HSE06 predicts that a neutral Rh vacancy in TiRh2Sn (space group I4/mmm) (32-atom cell, from the pure elements) (remark: doubtful: it includes the strain energy of another functional's geometry) has a defect formation energy of 2.31 eV.
PBEsol predicts that a neutral missing mercury atom (VHg) (site 1 of 3) in Hg3Se5Zn2 (space group Cm, No. 8) (30-atom supercell, elemental reference states) (remark: doubtful) has a defect formation energy of 1.76 eV.